Calculated properties

monoclinic Al3Mo4Ti2C3 [C2/c, no. 15] by r²SCAN → E_form -0.44 eV/atom
orthorhombic NpMnCuS4 [Imma, no. 74] by r²SCAN → E_form -1.16 eV/atom
cubic GaLa3Br3 [Pm-3m, no. 221] by r²SCAN+rVV10 → E_form -1.61 eV/atom
cubic Ca6Ge2ON [Fm-3m, no. 225] by r²SCAN → E_form -1.32 eV/atom
tetragonal Zn3Cu2Ni [P4/mmm, no. 123] by r²SCAN → E_form -0.15 eV/atom
rhombohedral PtCa3LiO6 [R-3c, no. 167] by r²SCAN → E_form -2.30 eV/atom
trigonal IrLaSrO6 [P-31c, no. 163] by r²SCAN → E_form -2.03 eV/atom
monoclinic C14H10N2Se [C2/c, no. 15] by r²SCAN+rVV10 → E_form 0.08 eV/atom